Relaxed structures from a DFT study of Ca on Al's site at the threading edge (a-type) dislocation in AlN (P63mc)

They can include metastable forms and reference structures, such as a clean host or a free molecule. Learned potentials proposed many of the starting structures, and made any amorphous part.

The defect in the perfect supercell (Al335CaN336, charge +2, net moment 2.9 μB), relaxed in r2SCAN:
672
Lattice="17.088 -18.8346 0 20.1949 18.8346 0 0 0 9.9566" pbc="T T T"
Al 15.472 -14.263 0.017
Al 18.705 -14.264 0.017
Al 1.598 -0.99 0.015
Al 35.687 -0.997 0.018
Al 3.21 1.802 0.015
Al 34.067 1.806 0.018
N 15.535 -14.344 1.902
N 18.641 -14.344 1.902
N 21.752 -14.348 1.885
N 10.871 -11.658 1.884
N 13.975 -11.652 1.887
N 17.088 -11.652 1.885
N 20.201 -11.652 1.888
N 23.305 -11.657 1.884
N 9.319 -8.968 1.882
N 12.424 -8.964 1.883
N 15.533 -8.964 1.884
N 18.643 -8.964 1.884
N 21.752 -8.964 1.883
N 24.857 -8.967 1.883
N 7.767 -6.28 1.883
N 10.873 -6.276 1.883
N 13.98 -6.275 1.883
N 17.088 -6.275 1.883
N 20.196 -6.275 1.883
N 23.304 -6.276 1.882
N 26.409 -6.278 1.882
N 29.515 -6.28 1.882
N 6.216 -3.591 1.884
N 9.322 -3.587 1.883
N 12.428 -3.586 1.883
N 15.535 -3.586 1.883
N 18.642 -3.586 1.882
N 21.749 -3.586 1.882
N 24.855 -3.587 1.882
N 27.961 -3.588 1.882
N 31.066 -3.591 1.884
N 1.559 -0.9 1.902
N 4.666 -0.9 1.885
N 7.771 -0.897 1.885
N 10.877 -0.896 1.883
N 13.983 -0.896 1.883
N 17.089 -0.896 1.883
N 20.195 -0.896 1.883
N 23.301 -0.896 1.882
N 26.406 -0.896 1.882
N 29.511 -0.898 1.884
N 32.617 -0.901 1.884
N 35.724 -0.9 1.902
N 3.112 1.79 1.902
N 6.223 1.796 1.888
N 9.327 1.795 1.884
N 12.431 1.795 1.883
N 15.536 1.794 1.883
N 18.642 1.794 1.883
N 21.747 1.794 1.883
N 24.852 1.794 1.882
N 27.956 1.795 1.883
N 31.06 1.795 1.887
N 34.171 1.79 1.902
N 7.771 4.487 1.885
N 10.877 4.485 1.883
N 13.983 4.485 1.883
N 17.088 4.484 1.883
N 20.194 4.484 1.883
N 23.3 4.484 1.882
N 26.406 4.485 1.882
N 29.512 4.486 1.884
N 32.619 4.486 1.884
N 9.323 7.176 1.883
N 12.429 7.175 1.883
N 15.535 7.174 1.883
N 18.641 7.174 1.883
N 21.748 7.174 1.882
N 24.854 7.174 1.882
N 27.96 7.175 1.882
N 10.875 9.865 1.882
N 13.981 9.863 1.882
N 17.088 9.863 1.883
N 20.194 9.863 1.883
N 23.301 9.863 1.882
N 26.408 9.863 1.882
N 15.533 12.551 1.883
N 18.641 12.552 1.884
N 21.748 12.552 1.884
N 24.856 12.551 1.884
N 17.085 15.238 1.887
N 20.195 15.243 1.884
N 23.305 15.238 1.888
N 17.087 -17.041 2.089
Al 13.97 -15.24 2.482
Al 17.088 -15.234 2.531
Al 20.207 -15.241 2.482
Al 12.42 -12.549 2.477
Al 15.531 -12.533 2.482
Al 18.645 -12.533 2.482
Al 21.757 -12.549 2.477
Al 10.871 -9.861 2.473
Al 13.977 -9.852 2.476
Al 17.088 -9.851 2.475
Al 20.2 -9.852 2.476
Al 23.306 -9.861 2.473
Al 26.411 -9.864 2.472
Al 9.321 -7.175 2.472
Al 12.426 -7.169 2.473
Al 15.534 -7.167 2.473
Al 18.643 -7.167 2.473
Al 21.751 -7.168 2.473
Al 24.856 -7.173 2.472
Al 27.961 -7.177 2.472
Al 4.669 -4.495 2.476
Al 7.772 -4.488 2.473
Al 10.876 -4.483 2.472
Al 13.982 -4.481 2.472
Al 17.089 -4.481 2.472
Al 20.196 -4.481 2.471
Al 23.302 -4.482 2.471
Al 26.407 -4.485 2.471
Al 29.51 -4.489 2.472
Al 3.125 -1.808 2.482
Al 6.226 -1.8 2.475
Al 9.327 -1.795 2.473
Al 12.431 -1.793 2.472
Al 15.536 -1.792 2.471
Al 18.642 -1.793 2.471
Al 21.748 -1.793 2.471
Al 24.853 -1.794 2.471
Al 27.955 -1.797 2.472
Al 31.057 -1.801 2.475
Al 34.158 -1.809 2.482
Al 1.564 0.89 2.529
Al 4.682 0.889 2.482
Al 7.781 0.895 2.477
Al 10.881 0.897 2.473
Al 13.984 0.897 2.472
Al 17.089 0.897 2.471
Al 20.195 0.897 2.471
Al 23.3 0.897 2.471
Al 26.402 0.896 2.472
Al 29.502 0.894 2.475
Al 32.6 0.888 2.482
Al 35.719 0.89 2.532
Al 6.224 3.591 2.478
Al 9.327 3.589 2.474
Al 12.431 3.588 2.472
Al 15.536 3.588 2.471
Al 18.642 3.588 2.471
Al 21.748 3.588 2.471
Al 24.852 3.588 2.471
Al 27.956 3.588 2.473
Al 31.059 3.591 2.477
Al 7.773 6.282 2.474
Al 10.877 6.279 2.473
Al 13.982 6.278 2.472
Al 17.088 6.278 2.471
Al 20.195 6.277 2.471
Al 23.301 6.278 2.471
Al 26.406 6.278 2.472
Al 29.51 6.281 2.474
Al 12.427 8.967 2.472
Al 15.534 8.966 2.472
Al 18.641 8.966 2.472
Al 21.748 8.966 2.472
Al 24.855 8.967 2.472
Al 27.961 8.969 2.472
Al 13.977 11.654 2.473
Al 17.086 11.653 2.473
Al 20.195 11.652 2.474
Al 23.303 11.653 2.473
Al 26.412 11.655 2.473
Al 15.525 14.339 2.476
Al 18.64 14.339 2.477
Al 21.75 14.339 2.477
Al 20.196 17.027 2.482
N 13.973 -15.242 4.375
N 17.088 -15.226 4.44
N 20.203 -15.242 4.375
N 12.425 -12.554 4.375
N 21.752 -12.553 4.376
N 15.531 -12.541 4.375
N 18.645 -12.541 4.375
N 10.874 -9.864 4.372
N 13.979 -9.857 4.373
N 17.088 -9.859 4.374
N 20.197 -9.857 4.373
N 23.303 -9.863 4.373
N 26.409 -9.865 4.372
N 9.322 -7.175 4.372
N 12.427 -7.171 4.372
N 15.535 -7.17 4.372
N 18.642 -7.17 4.372
N 21.749 -7.17 4.372
N 24.855 -7.174 4.371
N 27.96 -7.176 4.371
N 4.666 -4.491 4.374
N 7.771 -4.486 4.372
N 10.876 -4.483 4.372
N 13.982 -4.482 4.372
N 17.088 -4.481 4.372
N 20.195 -4.482 4.371
N 23.301 -4.482 4.371
N 26.407 -4.485 4.371
N 29.512 -4.487 4.372
N 3.118 -1.804 4.376
N 6.22 -1.797 4.375
N 9.325 -1.794 4.373
N 12.43 -1.793 4.372
N 15.536 -1.792 4.372
N 18.641 -1.792 4.372
N 21.747 -1.793 4.371
N 24.853 -1.793 4.371
N 27.958 -1.795 4.372
N 31.063 -1.797 4.374
N 34.164 -1.805 4.375
N 1.571 0.887 4.439
N 4.675 0.893 4.376
N 7.776 0.896 4.374
N 10.879 0.897 4.373
N 13.983 0.897 4.372
N 17.089 0.898 4.372
N 20.194 0.898 4.372
N 23.299 0.897 4.371
N 26.404 0.896 4.371
N 29.507 0.895 4.373
N 32.608 0.892 4.375
N 35.711 0.886 4.441
N 6.218 3.589 4.376
N 9.324 3.588 4.373
N 12.429 3.588 4.372
N 15.535 3.588 4.372
N 18.641 3.588 4.372
N 21.747 3.588 4.372
N 24.853 3.588 4.371
N 27.959 3.588 4.372
N 31.065 3.589 4.375
N 7.769 6.279 4.373
N 10.875 6.278 4.372
N 13.981 6.278 4.372
N 17.088 6.278 4.372
N 20.195 6.278 4.372
N 23.301 6.278 4.371
N 26.408 6.278 4.371
N 29.514 6.279 4.373
N 12.427 8.967 4.372
N 15.534 8.967 4.372
N 18.641 8.967 4.372
N 21.748 8.967 4.372
N 24.856 8.967 4.371
N 27.963 8.968 4.371
N 13.978 11.656 4.372
N 17.086 11.656 4.372
N 20.195 11.656 4.373
N 23.303 11.656 4.372
N 26.411 11.656 4.372
N 15.529 14.343 4.373
N 18.64 14.345 4.375
N 21.749 14.345 4.375
N 20.195 17.031 4.374
Al 17.088 -17.041 4.964
Al 15.511 -14.325 4.96
Al 18.666 -14.326 4.96
Al 21.763 -14.342 4.967
Al 10.867 -11.654 4.963
Al 23.309 -11.653 4.963
Al 13.971 -11.644 4.963
Al 17.088 -11.645 4.965
Al 20.205 -11.644 4.963
Al 9.319 -8.967 4.961
Al 12.423 -8.961 4.962
Al 15.533 -8.959 4.962
Al 18.644 -8.959 4.962
Al 21.754 -8.96 4.962
Al 24.858 -8.966 4.961
Al 7.769 -6.28 4.961
Al 10.874 -6.275 4.961
Al 13.981 -6.273 4.961
Al 17.088 -6.273 4.961
Al 20.196 -6.273 4.961
Al 23.303 -6.275 4.96
Al 26.408 -6.278 4.96
Al 29.513 -6.282 4.961
Al 6.22 -3.593 4.963
Al 9.324 -3.588 4.962
Al 12.429 -3.586 4.961
Al 15.535 -3.585 4.961
Al 18.642 -3.585 4.96
Al 21.748 -3.586 4.96
Al 24.854 -3.587 4.96
Al 27.958 -3.59 4.961
Al 31.062 -3.594 4.962
Al 1.563 -0.929 4.961
Al 4.672 -0.904 4.966
Al 7.776 -0.899 4.963
Al 10.879 -0.897 4.962
Al 13.983 -0.896 4.961
Al 17.089 -0.896 4.96
Al 20.195 -0.896 4.96
Al 23.3 -0.896 4.96
Al 26.404 -0.897 4.96
Al 29.506 -0.9 4.962
Al 32.61 -0.904 4.965
Al 35.72 -0.931 4.96
Al 3.139 1.802 4.961
Al 6.232 1.795 4.963
Al 9.33 1.795 4.962
Al 12.432 1.794 4.961
Al 15.536 1.794 4.96
Al 18.642 1.794 4.96
Al 21.747 1.794 4.96
Al 24.851 1.794 4.96
Al 27.952 1.795 4.961
Al 31.051 1.795 4.962
Al 34.143 1.802 4.96
Al 7.776 4.488 4.963
Al 10.879 4.486 4.962
Al 13.983 4.485 4.961
Al 17.089 4.484 4.96
Al 20.195 4.484 4.96
Al 23.3 4.485 4.96
Al 26.404 4.485 4.961
Al 29.507 4.488 4.962
Al 32.608 4.493 4.967
Al 9.325 7.177 4.962
Al 12.429 7.175 4.961
Al 15.535 7.174 4.961
Al 18.641 7.173 4.96
Al 21.748 7.173 4.96
Al 24.854 7.174 4.96
Al 27.958 7.176 4.961
Al 10.874 9.865 4.961
Al 13.98 9.862 4.961
Al 17.087 9.861 4.961
Al 20.195 9.861 4.961
Al 23.302 9.861 4.961
Al 26.409 9.863 4.961
Al 15.53 12.547 4.962
Al 18.64 12.546 4.963
Al 21.75 12.546 4.963
Al 24.859 12.548 4.962
Al 17.08 15.23 4.963
Al 20.195 15.23 4.967
Al 23.309 15.231 4.963
N 15.504 -14.326 6.852
N 18.672 -14.326 6.852
N 21.758 -14.344 6.869
N 10.869 -11.656 6.862
N 17.088 -11.654 6.867
N 23.308 -11.655 6.863
N 13.971 -11.647 6.861
N 20.205 -11.647 6.862
N 9.318 -8.968 6.861
N 12.423 -8.963 6.861
N 15.533 -8.963 6.862
N 18.643 -8.963 6.862
N 21.754 -8.962 6.861
N 24.858 -8.966 6.861
N 7.767 -6.279 6.861
N 10.873 -6.276 6.86
N 13.98 -6.275 6.861
N 17.088 -6.275 6.861
N 20.196 -6.275 6.861
N 23.304 -6.275 6.86
N 26.409 -6.278 6.86
N 29.515 -6.281 6.861
N 6.216 -3.591 6.862
N 9.322 -3.587 6.861
N 12.428 -3.586 6.861
N 15.535 -3.586 6.861
N 18.642 -3.585 6.861
N 21.749 -3.586 6.86
N 24.855 -3.586 6.86
N 27.96 -3.589 6.86
N 31.066 -3.592 6.862
N 1.559 -0.935 6.852
N 4.665 -0.899 6.867
N 7.772 -0.897 6.862
N 10.877 -0.896 6.861
N 13.983 -0.896 6.861
N 17.089 -0.896 6.861
N 20.195 -0.896 6.861
N 23.3 -0.896 6.86
N 26.406 -0.897 6.86
N 29.511 -0.898 6.862
N 32.618 -0.9 6.867
N 35.724 -0.936 6.851
N 3.142 1.808 6.852
N 6.229 1.797 6.862
N 9.329 1.796 6.862
N 12.432 1.795 6.861
N 15.536 1.794 6.861
N 18.642 1.794 6.861
N 21.747 1.794 6.861
N 24.851 1.794 6.86
N 27.954 1.795 6.86
N 31.053 1.796 6.861
N 34.14 1.808 6.851
N 7.774 4.487 6.863
N 10.878 4.486 6.862
N 13.983 4.485 6.861
N 17.088 4.484 6.861
N 20.194 4.484 6.861
N 23.3 4.484 6.86
N 26.405 4.485 6.86
N 29.509 4.486 6.862
N 32.613 4.49 6.869
N 9.324 7.177 6.861
N 12.429 7.174 6.861
N 15.535 7.173 6.861
N 18.641 7.173 6.861
N 21.747 7.173 6.86
N 24.854 7.174 6.86
N 27.959 7.175 6.86
N 10.875 9.865 6.861
N 13.98 9.862 6.86
N 17.087 9.862 6.861
N 20.194 9.862 6.861
N 23.301 9.862 6.861
N 26.408 9.863 6.86
N 15.532 12.548 6.861
N 18.64 12.549 6.862
N 21.749 12.549 6.862
N 24.857 12.549 6.861
N 17.082 15.232 6.862
N 20.195 15.236 6.869
N 23.307 15.232 6.862
N 17.088 -17.041 6.966
Al 17.088 -15.171 7.361
Al 15.523 -12.527 7.448
Al 18.654 -12.527 7.448
Al 13.975 -9.85 7.449
Al 20.201 -9.85 7.45
Al 9.321 -7.174 7.45
Al 12.426 -7.168 7.45
Al 21.751 -7.167 7.45
Al 24.856 -7.173 7.45
Al 27.961 -7.177 7.45
Al 4.67 -4.498 7.45
Al 13.982 -4.481 7.45
Al 17.089 -4.48 7.45
Al 20.196 -4.481 7.449
Al 23.302 -4.482 7.449
Al 26.406 -4.485 7.449
Al 29.509 -4.489 7.45
Al 3.125 -1.818 7.449
Al 15.536 -1.792 7.45
Al 18.642 -1.792 7.449
Al 21.748 -1.793 7.449
Al 24.853 -1.794 7.449
Al 27.955 -1.797 7.45
Al 34.157 -1.819 7.448
Al 1.62 0.859 7.368
Al 4.691 0.893 7.449
Al 13.984 0.897 7.45
Al 17.089 0.897 7.449
Al 20.195 0.897 7.449
Al 23.299 0.897 7.449
Al 26.401 0.896 7.449
Al 29.499 0.894 7.449
Al 32.591 0.893 7.448
Al 35.664 0.859 7.358
Al 15.536 3.588 7.45
Al 18.642 3.588 7.449
Al 21.747 3.588 7.449
Al 24.852 3.588 7.449
Al 27.954 3.588 7.45
Al 13.982 6.278 7.45
Al 17.088 6.277 7.449
Al 20.195 6.277 7.449
Al 23.301 6.277 7.449
Al 26.405 6.278 7.449
Al 12.427 8.967 7.45
Al 15.534 8.966 7.45
Al 18.641 8.965 7.45
Al 21.748 8.965 7.45
Al 24.855 8.966 7.45
Al 27.961 8.969 7.45
Al 13.977 11.653 7.45
Al 26.412 11.654 7.45
Al 15.524 14.336 7.449
Al 13.964 -15.237 7.452
Al 20.212 -15.237 7.453
Al 12.418 -12.545 7.451
Al 21.758 -12.545 7.451
Al 10.87 -9.86 7.45
Al 23.307 -9.859 7.451
Al 26.411 -9.864 7.45
Al 17.088 -9.85 7.451
Al 15.534 -7.166 7.45
Al 18.643 -7.166 7.45
Al 7.773 -4.488 7.451
Al 10.876 -4.483 7.45
Al 6.227 -1.801 7.452
Al 9.328 -1.795 7.451
Al 12.431 -1.793 7.45
Al 31.056 -1.802 7.451
Al 7.784 0.895 7.45
Al 10.882 0.897 7.45
Al 6.228 3.591 7.452
Al 9.329 3.589 7.451
Al 12.431 3.588 7.45
Al 31.054 3.59 7.451
Al 7.774 6.282 7.451
Al 10.877 6.279 7.45
Al 29.509 6.281 7.45
Al 17.085 11.652 7.45
Al 20.195 11.651 7.451
Al 23.304 11.652 7.45
Al 18.637 14.336 7.451
Al 21.753 14.336 7.451
Al 20.195 17.021 7.452
N 35.422 0.719 9.249
N 17.088 -14.896 9.25
N 13.975 -9.847 9.35
N 9.323 -7.175 9.35
N 12.427 -7.168 9.35
N 15.534 -7.167 9.35
N 18.643 -7.167 9.35
N 21.75 -7.168 9.35
N 24.855 -7.174 9.35
N 27.96 -7.177 9.349
N 10.877 -4.483 9.35
N 13.982 -4.481 9.35
N 17.089 -4.48 9.35
N 20.195 -4.48 9.35
N 23.301 -4.482 9.349
N 26.405 -4.485 9.349
N 29.509 -4.489 9.35
N 21.747 -1.792 9.35
N 24.852 -1.794 9.349
N 27.954 -1.797 9.35
N 1.85 0.725 9.254
N 23.298 0.897 9.349
N 26.401 0.896 9.349
N 29.496 0.893 9.35
N 21.747 3.588 9.35
N 24.853 3.587 9.35
N 20.194 6.277 9.35
N 23.301 6.277 9.349
N 26.407 6.278 9.35
N 12.426 8.967 9.35
N 15.533 8.967 9.35
N 18.641 8.967 9.35
N 21.748 8.967 9.35
N 24.856 8.967 9.35
N 27.963 8.968 9.35
N 13.976 11.654 9.35
N 26.413 11.654 9.35
N 15.522 14.335 9.35
N 13.984 -15.248 9.363
N 20.193 -15.248 9.364
N 12.423 -12.551 9.353
N 21.753 -12.551 9.353
N 15.515 -12.503 9.351
N 18.661 -12.503 9.351
N 10.873 -9.863 9.351
N 23.304 -9.862 9.351
N 26.409 -9.865 9.35
N 17.088 -9.848 9.351
N 20.201 -9.847 9.35
N 4.673 -4.499 9.35
N 7.773 -4.488 9.35
N 3.143 -1.839 9.351
N 6.229 -1.802 9.351
N 9.328 -1.795 9.351
N 12.431 -1.793 9.35
N 15.536 -1.792 9.35
N 18.642 -1.792 9.35
N 31.054 -1.803 9.351
N 34.14 -1.837 9.351
N 4.717 0.888 9.352
N 7.787 0.894 9.351
N 10.882 0.896 9.35
N 13.984 0.897 9.35
N 17.089 0.898 9.351
N 20.194 0.898 9.35
N 32.566 0.887 9.35
N 6.222 3.589 9.353
N 9.325 3.588 9.351
N 12.43 3.588 9.351
N 15.535 3.588 9.351
N 18.641 3.588 9.35
N 27.958 3.588 9.35
N 31.062 3.589 9.353
N 7.771 6.28 9.351
N 10.875 6.278 9.35
N 13.981 6.278 9.35
N 17.088 6.277 9.35
N 29.513 6.279 9.35
N 17.086 11.655 9.351
N 20.195 11.655 9.351
N 23.304 11.655 9.351
N 18.639 14.343 9.353
N 21.751 14.342 9.353
N 20.195 17.043 9.363
Ca 17.084 -17.04 9.787
Al 21.771 -14.337 9.944
Al 10.863 -11.652 9.941
Al 23.313 -11.652 9.942
Al 13.953 -11.624 9.948
Al 17.088 -11.628 9.944
Al 20.224 -11.624 9.949
Al 9.318 -8.967 9.94
Al 12.419 -8.955 9.941
Al 15.532 -8.953 9.941
Al 18.645 -8.953 9.941
Al 21.758 -8.955 9.941
Al 24.859 -8.966 9.94
Al 7.77 -6.282 9.94
Al 10.873 -6.274 9.94
Al 13.98 -6.271 9.94
Al 17.088 -6.271 9.939
Al 20.197 -6.271 9.939
Al 23.304 -6.273 9.939
Al 26.408 -6.278 9.939
Al 29.511 -6.283 9.939
Al 6.225 -3.597 9.941
Al 9.326 -3.589 9.94
Al 12.43 -3.586 9.939
Al 15.535 -3.585 9.939
Al 18.642 -3.585 9.939
Al 21.748 -3.585 9.938
Al 24.854 -3.587 9.938
Al 27.956 -3.591 9.939
Al 31.058 -3.598 9.941
Al 4.687 -0.912 9.944
Al 7.781 -0.901 9.942
Al 10.881 -0.897 9.94
Al 13.984 -0.896 9.939
Al 17.089 -0.896 9.939
Al 20.195 -0.896 9.938
Al 23.3 -0.896 9.938
Al 26.402 -0.898 9.939
Al 29.501 -0.902 9.941
Al 32.595 -0.913 9.944
Al 6.258 1.801 9.949
Al 9.338 1.796 9.942
Al 12.434 1.795 9.94
Al 15.537 1.794 9.939
Al 18.642 1.794 9.938
Al 21.747 1.794 9.938
Al 24.849 1.795 9.939
Al 27.945 1.795 9.941
Al 31.024 1.801 9.948
Al 7.78 4.491 9.942
Al 10.88 4.486 9.94
Al 13.983 4.485 9.939
Al 17.089 4.484 9.939
Al 20.195 4.484 9.938
Al 23.3 4.485 9.938
Al 26.403 4.486 9.939
Al 29.503 4.49 9.941
Al 32.6 4.498 9.944
Al 9.326 7.178 9.94
Al 12.429 7.174 9.939
Al 15.535 7.173 9.939
Al 18.641 7.173 9.939
Al 21.748 7.173 9.939
Al 24.854 7.174 9.939
Al 27.957 7.176 9.939
Al 10.874 9.865 9.939
Al 13.979 9.86 9.939
Al 17.087 9.859 9.94
Al 20.195 9.859 9.94
Al 23.302 9.86 9.939
Al 26.409 9.861 9.939
Al 15.528 12.54 9.941
Al 18.641 12.542 9.942
Al 21.749 12.542 9.942
Al 24.862 12.541 9.941
Al 17.072 15.204 9.949
Al 20.196 15.22 9.944
Al 23.318 15.205 9.949
